DFT results

When undoped SiO2 (phase not stated) is measured, the band gap is 9.2 eV.
Q: What does DD-r2SCANH give for Nb at the Si position (Nb_Si) in β-cristobalite silicon(IV) oxide (space group #122) (sublattice concentration 1/16) (remark: doubtful)?
A: The theoretical width of the largest electronic gap close to E_F is 5.747 eV.